At the DFT-r2SCAN level, the Si vacancy at the Si core of the Frank partial of vacancy type in SiC [P63mc] (4H polytype, Burgers vector 1/4[0001], line along ⟨11-20⟩, fault plane (0001), lowest core structure found, one defect per 12.3 Å of line) (remark: not checked against measurements; a neighbour fills the vacancy at the core or in the bulk) shows a charge transition level ε(-2/-3) in the bulk, relative to the VBM of 2.33 eV.
According to DFT-r2SCAN, an O atom (bonded to 2 In and 2 Zn; 3.54 Å from the defect) at an O vacancy (charge 0; the missing O was bonded to 2 In and 1 Zn; nearest metals In at 1.6 Å, In at 1.7 Å, Zn at 2.2 Å, Ga at 3.2 Å and Zn at 3.3 Å) in reduced-density amorphous InGaZnO4 (ρ = 5.24 g cm⁻³) (remark: not checked against measurements; a learned potential made the glass; with the core hole its sign may differ) has an initial-state O 1s binding energy relative to the average for oxygen in the defect-free film of 0.43 eV and an initial-state contribution to the O 1s binding energy shift, referenced to the same atom with no defect present of -0.13 eV.
At the transition-state theory on r2SCAN+rVV10 level, the etch step (*O)2SiCl2 + HCl(g) + H2O(g) → (*O)SiCl3 + *OH + H2O(g) (HCl breaking the Si-O back bond, with H2O as the proton's relay; once the site has reacted with 1 HCl) on amorphous SiO2 surface with a coverage of 4.1 OH/nm² (at the Si that starts bonded to O at 1.60, O at 1.61, Cl at 2.02 and Cl at 2.04 Å, whose 1.61 Å bond breaks, 1.45 nm² cell) (remark: this method missed its lab check on barriers; one patch of a glass that a learned potential made; one site of one small amorphous model; the products lie above the transition state; the surface is metastable, as it has a lower form) shows a log₁₀[k(25 °C)/s⁻¹] for reaction from the adsorbed complex of -5.6, a log₁₀[k(250 °C)/s⁻¹] for reaction from the adsorbed complex of 1.8 and a log₁₀[k(600 °C)/s⁻¹] for reaction from the adsorbed complex of 5.7.
At the a collision-limit estimate on ωB97M(2)//PBE0-D3(BJ) level, the gas-phase reaction TiCl2(NMe2)2 → TiCl2(NMe2) + NMe2 (remark: not checked against measurements) shows a log₁₀ of the upper-bound high-pressure-limit rate coefficient in s⁻¹ at 200 °C of -16.2, a log₁₀ of the upper-bound high-pressure-limit rate coefficient in s⁻¹ at 300 °C of -10.0 and a log₁₀ of the upper-bound high-pressure-limit rate coefficient in s⁻¹ at 400 °C of -5.7.